With r2SCAN+rVV10, we obtain for Al<sub>2</sub>HfTe<sub>5</sub> (C2/m, No. 12) an E<sub>f</sub> of -0.67 eV per atom.